Cl1 Er1 O3 Se1 (010) surface (Pnma, #62), 3.5 Å thick film by HSE06 -> VBM depth below vacuum 8.02 eV
As3 Ga2 In2 P1 (Pm, #6), neutral vacant indium site (next to 3 As and 1 P), 32 atoms/cell by DD-r²SCANH -> calculated largest energy gap near the Fermi level 0.513 eV, calculated gap between the highest occupied and lowest unoccupied levels 0.000 eV
In1 Sn3 (0001) surface (P6_3/mmc, #194), 10.9 Å thick film by WC (remark: doubtful) -> DOS within ~0.2 eV of EF 0.482 states/eV per atom
Al1 Ga4 In3 N8 (R3m, #160), substitutional germanium on the indium site (site 2 of 3), substitution level 1/9 by PBEsol -> substitution energy E_sub -0.57 eV
ZnSe (zinc selenide) (C222, #21) by r2SCAN -> median optical excitation energy 5.034 eV
V8Ga4BC3 (R3m) by SevenNet-l3i5 (machine-learned potential) -> Voigt–Reuss–Hill shear modulus 50.35 GPa, Young's modulus (Voigt–Reuss–Hill average) 136.3 GPa, elastic stiffness coefficient c11 223.6 GPa, elastic stiffness coefficient c12 121.0 GPa, elastic stiffness coefficient c13 121.0 GPa, elastic stiffness coefficient c33 227.5 GPa
WO3 (tungsten trioxide) (P-42_1m, #113), substitutional gold on the tungsten site, substitution level 1/8 by r²SCAN+rVV10 (remark: doubtful) -> total magnetization of the cell 1 μ_B
Al3GaGe4Se4 (Pm) by PBEsol+D3(BJ) (remark: doubtful: it includes the strain energy of another functional's geometry) -> formation energy per atom -0.39 eV per atom
CaSb2F12 (C2), sheet, 2 layers by r²SCAN+D4 (remark: doubtful) -> harmonic mean of the directional hole effective masses 5.519 m₀
YScN2 (Pmmm) by PBEsol -> Voigt–Reuss–Hill shear modulus 139.4 GPa, Young's modulus (Voigt–Reuss–Hill average) 335.2 GPa, isotropic Poisson ratio (VRH) 0.203, longitudinal sound velocity vl (polycrystalline) 8.425 km s⁻¹, aggregate shear-wave velocity VS 5.146 km s⁻¹, elastic-constant Debye temperature TD 723.8 K
La1 Ni4 Si1 (Cmmm, #65), substitutional hafnium on the lanthanum site, substitution level 1/6 by BEEF-vdW (remark: doubtful: it includes the strain energy of another functional's geometry) -> substitution energy E_sub 0.29 eV
In1 Ni1 O3 (11-20) surface (R3c, #161), 5.2 Å thick film by HSE06 -> net magnetic moment μ 0.20 μB per atom
Ga1 Mg1 Ni2, (110)-cut slab, ~8 Å thick, outermost Ga replaced by Al by PBEsol -> calculated energy gap 0.00 eV
Ga2B2P3Sb (P1) by LDA -> calculated largest energy gap near the Fermi level 0.472 eV, calculated gap between the highest occupied and lowest unoccupied levels 0.472 eV
Cu2 Te1 Y2 (P-6m2, #187), substitutional manganese on the copper site (site 2 of 2), doped with 12.5% manganese by TASK (remark: doubtful) -> total magnetization of the cell 6.012 μ_B
Mo1 P4 Ta1 W2 (11-20) surface (P-6m2, #187), 4.8 Å thick film by HSE06 (remark: doubtful: it includes the strain energy of another functional's geometry) -> surface energy σ 2.38 J/m2
Ge1 Mn1 Zr1 (010) surface (Pnma, #62), 7.4 Å thick film by PBEsol -> avg. NN distance rNN 2.529 angstrom, film thickness measured between the outermost atomic centers 5.820 angstrom, closest atom–atom distance 2.426 angstrom
Al6 Co2 Ni3 Rh1 (Amm2, #38), substitutional gallium on the cobalt site (site 2 of 2), substitution level 1/4 by HSE06 -> DOS within ~0.4 eV of EF 0.249 states/eV per atom, near-EF spin polarization -5.01 %, total magnetization of the cell 4.115 μ_B, maximum spin magnetic moment on a single atom 1.571 μ_B
Ag2 La1 Zn2 (100) surface (I4/mmm, #139), 6.4 Å thick film by r2SCAN -> surface energy σ 0.99 J/m2
Al1 Au2 La2 (P4/mbm, #127) by SevenNet-l3i5 (machine-learned potential) (remark: doubtful: it relaxed to a cell whose proportions differ from the given one's by over 8%; without LO-TO splitting) -> highest-frequency Γ mode without LO–TO splitting 127 1/cm
C1 N1 S1 Tl1 (Pbcm, #57) by PBEsol -> mean atomic volume 20.4 A^3/atom
Cu4 Hf3 Si2 (P-62m, #189), substitutional cobalt on the copper site (12-fold site), substitution level 1/12 by PBEsol -> substitution energy E_sub -0.23 eV
Fe1 Ir4 Ru1 (Pmmm, #47) by HSE06 -> DOS within ~0.2 eV of EF 0.664 states/eV per atom, near-EF spin polarization -9.55 %, maximum spin magnetic moment on a single atom 3.428 μ_B
NaLiTe (P-62m) by BLYP -> calculated largest energy gap near the Fermi level 2.379 eV, calculated gap between the highest occupied and lowest unoccupied levels 2.379 eV